DFT results

According to DFT (r2SCAN), Zn2GaLa2Ge (space group P-6m2, No. 187) has an out-of-plane (c-axis) ρλ product of 40.50 10⁻¹⁶ Ω m².

According to DFT-PBEsol, LaTiPt2Ge2 (space group P-3m1) (on the lattice of LaScPt2Ge2) has an out-of-plane (c-axis) ρλ product of 14.69 10⁻¹⁶ Ω m².

According to DFT (r2SCAN), Cu2Pt2La (space group P4/mmm, No. 123) has an out-of-plane (c-axis) ρλ product of 23.28 10⁻¹⁶ Ω m².

According to DFT (r2SCAN), CdCaSi (space group P4/nmm, No. 129) (at the lattice parameters of CaMgSi) has an out-of-plane (c-axis) ρλ product of 103.5 10⁻¹⁶ Ω m².